Computed values

At the Boltzmann equation in r2SCAN+U+rVV10 level, Ti3GeO8 (Cmmm) (temperature: 300) shows an orientation-averaged phonon thermal conductivity at 300 K calculated with vdW-corrected r²SCAN+U of 8.5 W/mK, a smallest principal value of the lattice thermal conductivity tensor at 300 K from the Boltzmann transport equation with r²SCAN+U of 6.99 W/mK, a r2SCAN+U Boltzmann-transport phonon thermal conductivity anisotropy factor (highest/lowest direction) at T = 300 K of 1.42, a mean relative phonon linewidth at 300 K (BTE, r2SCAN+U) of 4.15 % and a proportion of κ_lat due to intermode phonon tunnelling at 300 K (Boltzmann transport, r²SCAN+U) of 11.32 %. At the Boltzmann equation in r2SCAN+U+rVV10 level, Ti₂GeO₆ (P4₂/mnm) (temperature: 300) shows an orientation-averaged phonon thermal conductivity at 300 K calculated with vdW-corrected r²SCAN+U of 9.9 W/mK, a smallest principal value of the lattice thermal conductivity tensor at 300 K from the Boltzmann transport equation with r²SCAN+U of 9.34 W/mK, a r2SCAN+U Boltzmann-transport phonon thermal conductivity anisotropy factor (highest/lowest direction) at T = 300 K of 1.18, a mean relative phonon linewidth at 300 K (BTE, r2SCAN+U) of 3.02 % and a proportion of κ_lat due to intermode phonon tunnelling at 300 K (Boltzmann transport, r²SCAN+U) of 9.39 %. According to Boltzmann equation in r2SCAN+U+rVV10, MgSO4 (Cmcm) (temperature: 300) has an orientation-averaged phonon thermal conductivity at 300 K calculated with vdW-corrected r²SCAN+U of 10.71 W/mK, a smallest principal value of the lattice thermal conductivity tensor at 300 K from the Boltzmann transport equation with r²SCAN+U of 8.58 W/mK, a r2SCAN+U Boltzmann-transport phonon thermal conductivity anisotropy factor (highest/lowest direction) at T = 300 K of 1.71, a mean relative phonon linewidth at 300 K (BTE, r2SCAN+U) of 1.37 % and a proportion of κ_lat due to intermode phonon tunnelling at 300 K (Boltzmann transport, r²SCAN+U) of 2.69 %.